Computed values

| crystal | system | functional | remark | result |
|---|---|---|---|---|
| W substituting for Ti at the coincidence interface of C54 TiSi2(001) with Ru(0001) | substituting on the most compressed Ti site, one solute atom per 0.79 nm², matched at 1:3 surface cells, rotated by 29.9°, Ru strained by 2% and 1.4%, with a the shortest axis and c the longest | r²SCAN | not checked against measurements; an idealized interface, with no sites tried inside the Ru | segregation energy from a substitutional site in bulk TiSi2 (negative if bound) 0.38 eV |
| P substituting for Ti at the coincidence interface of C54 TiSi2(001) with bcc Ta(110) | substituting on the most open Ti site, one solute atom per 1.18 nm², matched at 6:15 surface cells, rotated by 10.7°, Ta strained by 1.6% and 0.2%, with a the shortest axis and c the longest | r²SCAN | not checked against measurements; an idealized interface, with no sites tried inside the Ta | segregation energy from a substitutional site in bulk TiSi2 (negative if bound) -3.48 eV |
| Ta substituting for Ti at the coherent interface of C54 TiSi2(001) with O-terminated α-quartz SiO2(0001) | substituting on the most open Ti site, one solute atom per 0.59 nm², matched at 1:1 surface cells, rotated by 0.1°, SiO2 strained by -2.9% and -3.4%, with a the shortest axis and c the longest | r²SCAN | not checked against measurements; an idealized interface, with no sites tried inside the SiO2 | segregation energy from a substitutional site in bulk TiSi2 (negative if bound) 0.48 eV |
| Mn substituting for Ti at the (113) twin boundary in C54 TiSi2 | one solute atom per 0.72 nm², with a the shortest axis and c the longest | GGA-PBEsol | not checked against measurements | segregation energy from a substitutional site in bulk TiSi2 (negative if bound) (most stable site) -1.02 eV |
| substitutional Ru on a Si site at the C54 TiSi2(001)/bilayer graphene coincidence interface | substituting for Si 2.0 Å from the interface plane, one solute atom per 0.59 nm², matched at 1:4 surface cells, rotated by 0.1°, graphene strained by -2.8% and -3.4%, with a the shortest axis and c the longest | r2SCAN+rVV10 | not checked against measurements; an idealized interface, with no sites tried inside the graphene | segregation energy from a substitutional site in bulk TiSi2 (negative if bound) -2.60 eV |